First-principles data

## Ga3NPAs (P3m1, trigonal), V_{Ga}⁰ (site 4 of 6), 36-atom cell
DFT-LDA results
remark: doubtful
net spin moment of the cell: 1.001 μB

## NbRuAu (Cmcm), (100) surface, 7.6 Å film
MACE-MPA-0 (machine-learned potential) results
surface energy: 1.7 J/m²

## Pb2Sn2SeTe3 (C2/m, monoclinic), Cl_{Te} (next to 4 Pb and 2 Sn), 16.7% Cl
HSE06 hybrid DFT results
theoretical gap between filled and empty levels: 0.000 eV

## Ca2MgPt4Al3 (P-4m2), Li substituting for Mg, 1 in 4
AM05 results
remark: doubtful: it includes the strain energy of another functional's geometry
substitution energy: 0.2 eV

## CaNiGe (P4/nmm), (100) surface, 6.2 Å film
DFT-LDA results
work function: 3.4 eV

## intermetallic Ir6CoGa5 (Immm, orthorhombic)
DFT (PBEsol) results
net magnetic moment: 0.2 μB per atom

## intermetallic NbFeNiGa (I-4m2, tetragonal)
r2SCAN meta-GGA results
lattice constant a: 3.879 Å
lattice constant c: 6.857 Å

## Zr2Sn3Se10 (zirconium tin selenide) (C2/m, monoclinic), H_{i}⁰, 30-atom cell, from the pure elements
DFT (PBEsol) results
remark: doubtful: it includes the strain energy of another functional's geometry
formation energy: 0.3 eV

## intermetallic Mg3IrCu2 (P-3m1, trigonal), V_{Mg}⁰ (next to 7 Cu, 1 Ir and 6 Mg), 48-atom cell, from the pure elements
HSE06 hybrid DFT results
remark: doubtful: it includes the strain energy of another functional's geometry
formation energy: 1.2 eV

## CuCrO2 (Cmcm), neutral O vacancy, 32-atom cell
DFT (PBEsol) results
net spin moment of the cell: 0.000 μB
largest spin moment on one atom: 2.394 μB

## intermetallic Ti4WMn5(110) slab (P4/mmm, tetragonal), 8.3 Å film
DFT (PBEsol) results
surface energy: 2.9 J/m²

## Sn5Ge4Si (Cm, monoclinic), Si_{Sn}⁰ (site 4 of 5), 30-atom cell, from the pure elements
HSE06 hybrid DFT results
remark: doubtful: it includes the strain energy of another functional's geometry
formation energy: 0.3 eV

## CdZn4O5 (Imm2)
DFT (PBEsol) results
theoretical widest gap near the Fermi level: 0.274 eV
theoretical gap between filled and empty levels: 0.274 eV

## Ni3B (nickel boride) (I-4, tetragonal)
DFT (PBEsol) results
formation energy: -0.3 eV per atom
experimental value: Ni3B (orthorhombic, Pnma): formation enthalpy = -88.9 kJ/mol (298 K)

## BaAuO2 (P63/mmc)
r²SCAN+D3(BJ) results
volume: 23 Å³ per atom

## intermetallic Pt3Ag5 (R-3m, rhombohedral), V_{Ag}⁰ (site 3 of 3), 32-atom cell, Pt-rich
DFT (PBEsol) results
formation energy: 0.9 eV

## ZrCr2Al4 (I4/mmm)
DFT-LDA results
remark: doubtful: the cells may differ in a second way, such as a distortion that only some of them made, so their differences needn't come from the stated change
density of states within about 0.4 eV of the Fermi level: 0.743 states/eV per atom

## Y3InN2 (yttrium indium nitride) (P63/mmc, hexagonal)
r2SCAN meta-GGA results
lattice constant a: 3.508 Å
lattice constant c: 21.32 Å

## In5N4P (Cm, monoclinic), O_{N} (site 4 of 4), 1 in 12
r2SCAN meta-GGA results
density of states within about 0.4 eV of the Fermi level: 0.092 states/eV per atom

## K2LiSb (potassium lithium antimonide) (Cmcm, orthorhombic), Co_{Li}, 1 in 8
DFT (PBEsol) results
substitution energy: 2.2 eV

## BaSi2-type BaGe2, Pb_{Ge} (site 3 of 3), 1 in 32
DFT (PBEsol) results
theoretical widest gap near the Fermi level: 0.365 eV
theoretical gap between filled and empty levels: 0.365 eV
experimental value: undoped BaGe2 (orthorhombic, Pnma): band gap = 1.0 eV

## Ba5Cr5O14 (barium chromium oxide) (P-3m1, trigonal), F_{O} (2-fold site), 1 in 14
DFT (PBEsol) results
remark: not the ground state
net spin moment of the cell: 11 μB
largest spin moment on one atom: 2.079 μB

## chalcopyrite CdGeAs2 (I-42d, tetragonal)
DFT-LDA results
formation energy: 0.0 eV per atom
experimental value: formation enthalpy = -64.8 kJ/mol

## Mn4Ir7Ge6 (manganese iridium germanide) (Im-3m, cubic), Re_{Mn}, 1 in 8
r²SCAN+rVV10 results
remark: not the ground state
density of states within about 0.4 eV of the Fermi level: 0.462 states/eV per atom
spin polarisation near the Fermi level: 9.02 %
net spin moment of the cell: 33.61 μB
largest spin moment on one atom: 4.344 μB

## BaMg2Sn2 (P4/nmm), (100) surface, 4.9 Å film
r²SCAN+rVV10 results
surface energy: 0.8 J/m²

## Ti3IrO (titanium iridium oxide) (Cmcm, orthorhombic), (110) face, 11.4 Å film
r2SCAN meta-GGA results
remark: doubtful: the cells may differ in a second way, such as a distortion that only some of them made, so their differences needn't come from the stated change
surface energy: 2.2 J/m²

## InGaV2O8 (P2)
B1WC results
remark: doubtful: it includes the strain energy of another functional's geometry
energy of mixing from InVO4 and GaVO4 in the P2/c structure: 14.96 meV/atom

## Hf2Ti4In2C (hafnium titanium indium carbide) (I4/mmm, tetragonal), (101) face, 4.9 Å film
r2SCAN meta-GGA results
mean distance to the nearest neighbour: 2.327 Å
distance between the film's outermost nuclei: 3.480 Å
shortest distance between two atoms: 2.149 Å

## rock salt AlN, Li_{Al}, 1 in 27
SCAN results
remark: doubtful: it includes the strain energy of another functional's geometry
substitution energy: 4.2 eV

## Ni6BSi2 (P31m)
vdW-DF3-opt2 results
density of states within about 0.4 eV of the Fermi level: 0.478 states/eV per atom

## Lu5Ir2 (C2/c), (001) surface, 10.4 Å film
r2SCAN meta-GGA results
work function: 3.3 eV

## intermetallic CoNi3Mn4 (Im-3m, cubic)
DFT (PBEsol) results
volume: 12 Å³ per atom